DFT results

Task: estimate the DD-RSH-CAM with spin-orbit coupling result for AgInSi2As4 (I-4).
Answer: computed band gap 0.88 eV

Task: estimate the r²SCAN result for HfW7 (C2/m).
Answer: energy of formation 0.01 eV per atom

Q: What does r2SCAN+rVV10 give for CsHg2AuSi2Te6 (P2/c)?
A: The volume is 35.8 Å³ per atom.

Q: What does r²SCAN give for Fe2Pt3Al (Pmmm)?
A: The shear modulus is 92 GPa and the Young's modulus is 240 GPa.

Task: estimate the r²SCAN result for CsHf2Ir8Sb2 (P4/mmm).
Answer: mean surface energy of the equilibrium shape 0.63 J/m², share of the equilibrium shape on its main form of face 75 %, flatness of the equilibrium shape 5.72, elongation of the equilibrium shape 1, sphericity of the equilibrium shape 0.58 and formation energy of a 5 nm particle -0.477 eV per atom

Task: estimate the r²SCAN result for Ti2Fe2CoGa (P-3m1).
Answer: energy of formation -0.30 eV per atom

Task: estimate the r²SCAN result for NiMn3Mo2N6 (P-3m1).
Answer: largest atomic moment 3.28 μB, magnetisation 0.00 T, size of the spin polarisation at Fermi level 0.00 % and lead of parallel spins over the best other order -130 meV per magnetic atom

Q: What does r²SCAN give for the (130) surface of Zr3InN (Cmcm)?
A: The surface energy is 1.67 J/m².